Simulation summary

compound & case & method & electron affinity (EA) [eV] \\
\hline
TiPt2TeSSe4 & sheet & PBE & 4.61 \\